First-principles data

At the TPSS level, a neutral hydrogen vacancy defect in rhombohedral SrNiH₆ in R-3m (32 atoms per supercell, pure elements as reference) (remark: doubtful: it includes the strain energy of another functional's geometry) shows a defect formation enthalpy ΔH_f of 0.65 eV. At the HSE06+D3(BJ) level, an arsenic substitutional on sulfur (site 2 of 2) in triclinic In₂Ga₂SSe₃ in P1 (1 in every 4 substituted) (remark: doubtful) shows a total spin moment m_s of the cell of 0.500 μB and a maximum spin magnetic moment on a single atom of 0.146 μB. At the MACE-MPA-0 (machine-learned potential) level, PtCoCu2 in I-4m2 shows a Hill shear modulus of 60.11 GPa, a VRH Young's modulus of 160.8 GPa, a PtCu₃–PtCo₃ mixing energy (I4/mmm endmembers as reference) of 98.18 meV per atom, a Poisson's ratio (Hill) of 0.337, a speed of sound (longitudinal, polycrystalline) of 4.438 km s⁻¹ and a transverse acoustic velocity v_T in polycrystalline form of 2.200 km s⁻¹. At the HSE06 hybrid DFT level, V substituting for W in WP2 in C2/m (1 in 12) shows a DOS near E_F (about ±0.4 eV) of 0.254 states/eV per atom. At the r2SCAN meta-GGA level, an antimony substitutional on germanium (8-fold site) in orthorhombic La₂ScRh₄Ge₃ in C222 (1 in every 9 substituted) shows an a of 5.960 Å, a length of lattice vector b of 5.958 Å, a unit cell dimension c of 10.90 Å, an avg. dopant–NN distance (8 neighbors) of 2.870 Å and a ΔV_atom/V_atom of 1.301 %. According to PET-OMat-S (machine-learned potential), the tetragonal Fe₂Pd₃Au(1 1 0) surface in P4/mmm (film 5.8 angstroms in thickness) has a surface energy σ of 1.54 J/m2. According to DFT (PBEsol), the hexagonal WN₂(10-11) surface in P6₄22 (film 15.8 angstroms in thickness) has an electron affinity (EA) of 4.98 eV. At the HSE06 hybrid DFT level, a (100) thin film of RbCuF₃ (thickness ≈ 12 Å, H substituted for the outermost F) (remark: doubtful) shows a computed band-gap energy of 0.47 eV.